Task: estimate the HSE06-D3(BJ)//r2SCAN+rVV10 result for the reaction Ru(C5H5)* + H2 → RuH(C5H5)* + H* (with that H on an atom that held the fragment) on amorphous SiO2 with 4.1 OH per nm², carrying the product of O-H* + RuCp2 → O-Ru(C5H5)* + CpH (1.45 nm² cell) (remark: not checked against measurements; one patch of a glass that a learned potential made; the precursor's own reaction is doubtful; the slab has a lower form).
Answer: reaction barrier from the adsorbed state 0.86 eV, apparent activation energy relative to the separated reactants 0.48 eV and energy of the adsorbed products relative to the separated reactants 0.35 eV

Task: estimate the RPBE//r2SCAN+rVV10 result for the reaction SiH2Cl2(g) → SiH2Cl* + Cl* (dissociative adsorption) at the two atoms of one dimer (bare Si and bare Si) on H/Si(001)-(2×1), H-covered everywhere but the reaction site (2.36 nm² supercell) (remark: r2SCAN+rVV10 missed its lab check on barriers).
Answer: energy barrier measured from the adsorbed state 0.07 eV, TS energy vs. separated reactants 0.19 eV, Ea,rev 1.86 eV and overall energy barrier (largest rise from any state to a later one) 0.19 eV

Task: estimate the ωB97M-V//r2SCAN+rVV10 result for the reaction GaCl3(g) + H* → GaCl2* + HCl(g) (exchange with a surface group; the two bonds swap partners) at a surface Ge atom next to Ge on (2×1) phase of H-covered Si(001) (2.36 nm² supercell) (remark: not checked against measurements).
Answer: energy barrier measured from the adsorbed state 1.34 eV, TS energy vs. separated reactants 0.64 eV, Eb,rev referenced to the adsorbed products 0.99 eV and overall reaction barrier, maximum energy rise from any state to a subsequent state, including product desorption 1.34 eV